Simulation summary

Within DFT (LDA), the (110) surface of FeGa (space group Pm-3m) (8.1 Å film) is found to have a DOS near EF (about ±0.2 eV) of 1.059 states/eV per atom, a spin polarization around the Fermi energy of -39.52 % and a largest single-site spin moment (m_max) of 2.252 Bohr magnetons.
Within DFT-PBE, trigonal Hf3 S3 Se1 Te2 (space group P31m, #157) (remark: doubtful) is found to have a DOS near EF (about ±0.2 eV) of 0.093 states/eV per atom.